Calculated properties

| formula | space group | system | method | remark | result |
|---|---|---|---|---|---|
| gas-phase reaction MoO2(OH)2 → MoO2(OH) + OH | - | - | a collision-limit estimate on ωB97M-V//PBE0-D3(BJ) | not checked against measurements | maximum possible log10 k∞ at 200 °C, k∞ in s⁻¹ -30.2; maximum possible log10 k∞ at 300 °C, k∞ in s⁻¹ -21.7; maximum possible log10 k∞ at 400 °C, k∞ in s⁻¹ -15.8 |
| intermetallic BaAg<sub>5</sub> | P6/mmm | r2SCAN-relaxed structure | r2SCAN | - | average Fermi velocity 7.81 ×10⁵ m/s |
| N-doped Pca2₁ ZrO<sub>2</sub> with N substituting on 3.12% of the anion sublattice and compensating O vacancies on 1.56% of O sites | - | (001) film, biaxial misfit strain 0%, Zr<sub>32</sub>O<sub>61</sub>N<sub>2</sub> computational cell, one domain, axis 1 longest, P defined relative to fluorite and pointing along axis 3 | r2SCAN+rVV10 | not checked against measurements | piezoelectric modulus d<sub>33</sub>,f of a laterally clamped film along the surface normal -3.26 pm/V |
| TiN(001)/m-ZrO<sub>2</sub>(010)/TiN(001) (+5.5 O/nm²) | - | N atom (bonded to 6 Ti at 2.09 to 2.15 Å; 4.3 Å into the electrode from the electrode's outer plane) in a stack | r2SCAN ΔSCF | atoms' shifts narrowly missed their lab check; one small model of the interface | N 1s core-level binding energy referenced to E<sub>F</sub> and calibrated against one experimental peak 397.18 eV; shift in N 1s binding energy from its average over the electrode's interior nitrogen atoms 0.00 eV |
| W | Im-3m | randomly placed interstitial N atoms, 6.0 per 100 lattice sites | LDA on PBEsol geometries | - | Fermi-level DOS per atom 0.53 states/(eV atom) |
| low-density a-InGaZnO<sub>4</sub> model with ρ = 5.53 g·cm⁻³ | - | O atom (neighbours In at 2.09 Å (which has 5 O), In at 2.20 Å (5 O), In at 2.23 Å (6 O), In at 2.30 Å (6 O); 2.4 Å from the defect) at an O vacancy (charge +1; the missing O was bonded to 2 In and 2 Ga; nearest metals Ga at 1.9 Å, In at 2.1 Å, Ga at 2.5 Å, In at 2.6 Å and Ga at 3.4 Å) | HSE06 on r2SCAN geometries | a learned potential made the glass; this form is never the stable one in HSE06 | N<sub>s</sub>↑ − N<sub>s</sub>↓ in the atom's PAW sphere 0.007 electrons; p-electron spin moment of the atom within its PAW sphere 0.040 electrons |
| SiIN(C(CH<sub>3</sub>)(NCH<sub>3</sub>))(CH<sub>3</sub>)* → SiN(C(CH<sub>3</sub>)(NCH<sub>3</sub>))(CH<sub>3</sub>)* + I* on Si-terminated RhSi(011) (MnP-type, b < a < c) | - | - | RPBE//rev-vdW-DF2 | not checked against measurements | energy change of the surface reaction, each species adsorbed on its own -0.22 eV |
| monoclinic hafnium oxide | - | selenium incorporated on the oxygen sublattice, 3-fold Hf-coordinated O site, mean distance 2.08 Å, total magnetic moment 1 μB for q = +3 and 0 μB for q = +2 | DD-r2SCAN | it has rearranged away from the named sites; one charge is never the lowest (negative U); the host also self-traps holes; such values missed their lab check | E<sub>em</sub> for hole capture at q = +2 (vertical, if radiative) 0.48 eV; vertical valence-band-to-defect transition energy, initial charge +3 2.80 eV |
| clean Si(001)-2×1 | - | reaction SiH4(g) → SiH3* + H* (dissociative adsorption) at facing atoms of two dimer rows (bare Si and bare Si), 2.36 nm² cell | r2SCAN+rVV10 | - | TS distance between the two Si atoms that become bonded 3.09 Å; d(H–Si) at the TS (bond formed) 1.73 Å; transition-state interatomic distance of the Si–H bond broken in the reaction 1.65 Å; lower limit of the transition-state imaginary frequency 87 cm⁻¹ |
| gas-phase reaction MoHCl3(NCMe)2 → MoCl2(NCMe)2 + HCl | - | NCMe: acetonitrile | ωB97M(2)//PBE0-D3(BJ) | not checked against measurements | reaction enthalpy at 298 K 94.0 kJ mol⁻¹ |
| MoCl5 adsorbed on bare monoclinic ZrO2(-111) | - | coverage 0.75 per nm², reacted: split into MoCl4 (on O and Zr) and Cl (on Zr), 1 Mo-Cl bond opened | rev-vdW-DF2//r2SCAN+rVV10 | not checked against measurements; other products may be lower | energy change on reactive adsorption of the gas-phase molecule (negative if exothermic) -3.20 eV |
| amorphous InGaZnO_x (In/Ga/Zn molar ratio 3/1/2) | - | 36 In atoms, quenched sample no. 5, free of defects | r2SCAN | such values missed their lab check, which had only other elements; a learned potential made the glass | mean absolute ¹¹⁵In NQCC (C_Q) over all In nuclei 196 MHz; average absolute nuclear quadrupole coupling constant (C_Q) of ¹¹⁵In for the 4 sites with 4-fold oxygen coordination 241 MHz; average absolute nuclear quadrupole coupling constant (C_Q) of ¹¹⁵In for the 20 sites with 5-fold oxygen coordination 194 MHz; average absolute nuclear quadrupole coupling constant (C_Q) of ¹¹⁵In for the 12 sites with 6-fold oxygen coordination 186 MHz |
| gas-phase dissociation HfCl(NMe2)2 → HfCl(NMe2) + NMe2 | - | - | PBE0-D3(BJ)//ωB97X-D3(BJ) | not checked against measurements; the spin-orbit correction may lower a closed shell slightly too much | bond dissociation energy (BDE) at 0 K 3.96 eV |
| uncovered (0001) face of cobalt | - | Br atom (bonded to 3 Co of the surface) of reacted HBr (split into Br (on Co) and H (on Co)), adsorption density 1.19 nm⁻² | PBEsol ΔSCF on r2SCAN+rVV10 geometries | other products may be lower | Br 3d5/2 core-level binding energy relative to E<sub>F</sub> (calibrated against one experimental peak) 69.08 eV |
| HfI4 adsorbed on Si0.5Ge0.5(100)-(2×1), with one H on each dimer atom | - | coverage 0.82 per nm², intact | r2SCAN+rVV10 | one random arrangement of the alloy | shortest Hf-H bond length between adsorbate and surface 2.37 Å; largest Hf-I bond length change upon adsorption 0.022 Å |
| Ru(10-11) with adsorbed CH<sub>2</sub>C(O)CHC(CH<sub>2</sub>)O | - | - | RPBE//rev-vdW-DF2 | the same calculation in rev-vdW-DF2 missed its lab check | formation energy relative to CH<sub>4</sub>(g), H<sub>2</sub>O(g) and H<sub>2</sub>(g) 6.00 eV |